Computed values

crystal	system	theory	remark	energy relative to the mean O site, charge state +1 [eV]
amorphous indium tin zinc oxide (In:Sn:Zn = 4:1:1 in atomic ratio) with interstitial hydrogen	mean over O sites coordinated by 2 In and 1 Sn	r2SCAN meta-GGA	a learned potential made the glass; not checked against measurements	-0.19
interstitial H in amorphous In-Ge-O with an In/Ge atomic ratio of 5/1	mean over O sites coordinated by 2 In and 1 Ge	r2SCAN meta-GGA	a learned potential made the glass; not checked against measurements	0.19